First-principles data

Calculations on a neutral H vacancy (site 2 of 2) in CsSrGa4H4 (P2/m) (40-atom cell) with DFT-PBEsol yield a mean outward shift of the defect site's first shell of neighbours of 0.096 Å and a largest shift of a host atom of 0.389 Å.
Calculations on a neutral Si antisite on the Nb site in NbMoPd2Si2 (No. 31) (supercell of 24 atoms) with DFT-PBE yield a mean outward shift of the defect site's first shell of neighbours of -0.012 Å and a largest shift of a host atom of 0.161 Å.
With DFT (LDA), we obtain for a neutral Mo vacancy in NbMoCr2Al2C2 (No. 156) (supercell of 32 atoms) a mean outward shift of the defect site's first shell of neighbours of -0.112 Å and a largest shift of a host atom of 0.113 Å.
Calculations on a neutral P antisite on the N site in In3NPAs (No. 156) (supercell of 24 atoms) with DFT (r2SCAN) yield a mean outward shift of the defect site's first shell of neighbours of 0.242 Å and a largest shift of a host atom of 0.276 Å.